DFT results

RPBE run on W4Se5Te3 (P3m1, #156), -1.5% uniaxial strain along [1-100] finished: hole effective mass mh* harmonically averaged over directions = 1.033 m₀
GGA-PBE run on Cu4In3Sn (Pmm2, #25), +2% uniaxial strain along [100] finished: lattice parameter a = 3.628 Å, b-axis length = 4.120 Å, c = 9.907 Å, density ρ = 8.044 g cm⁻³, mean nearest-neighbor separation = 2.647 Å, d_min(Sn–first shell) = 2.759 Å
SCAN run on Hf2VCN2 (I4mm, #107) (remark: not the ground state) finished: density of states within about 0.2 eV of the Fermi energy = 0.520 states/eV per atom, maximum site-projected spin moment = 0.003 μB
GGA-PBEsol run on BaPbHf2O6 (Pmm2) finished: formation energy from the elements = -3.03 eV atom⁻¹
SevenNet-0 (machine-learned potential) run on Na2Li2OSe (R3m, #160), at 3 GPa finished: atomic volume = 16.0 Å^3/atom
SevenNet-0 (machine-learned potential) run on GdS (Fm-3m), -3% biaxial strain in the (11-20) plane finished: atomic volume = 21.4 Å^3/atom
rSCAN run on TiHf2NbSe8 (Cmm2, #35) (remark: doubtful: it includes the strain energy of another functional's geometry) finished: formation energy from the elements = -1.16 eV atom⁻¹
GGA-PBE run on α-MnS (Fm-3m) (remark: not the ground state) finished: density ρ = 4.386 g cm⁻³, mean nearest-neighbor separation = 2.544 Å, lattice parameter a = 5.089 Å, ⟨d⟩ from the Mn site to its 6 NNs = 2.544 Å; vs experiment: density 4.05 g/cm³ (alabandite, calculated from X-ray cell), a = 5.21 Å (NaCl type (B1), 299 K)
MACE-MPA-0 (machine-learned potential) run on Hf3NbO8 (Cmmm, #65) finished: formation energy from the elements = -3.37 eV atom⁻¹
HSE run on PtPdSe2S2, 2D slab, +0.8% biaxial strain in its plane (remark: doubtful: the cell may not be fully relaxed) finished: VBM depth below vacuum = 6.17 eV
PBE+D3 run on LaZn2 (Imma) finished: density of states within about 0.4 eV of the Fermi energy = 0.707 states/eV per atom
rev-vdW-DF2 run on TaNbMo2S8 (Pm), -1.2% uniaxial strain along [010] finished: density of states within about 0.4 eV of the Fermi energy = 0.511 states/eV per atom
rigid-ion Morse (force field) run on SnSiO4 (C2/c, #15) finished: atomic volume = 18.4 Å^3/atom
GGA-PBEsol run on In2AlP2As (P3m1, #156) finished: bulk modulus B = 68 GPa
GGA-PBE run on Sc2InAlN4 (R-3m, #166), R-3m order with 40% unlike pairs finished: atomic volume = 11.2 Å^3/atom
GFN1-xTB (tight binding) run on 6H-SiC (P63mc), -1.2% biaxial strain in the (11-20) plane finished: CBM effective mass = 0.59 m₀; vs experiment: unstrained SiC (6H, P63mc): electron mass 0.61 m_e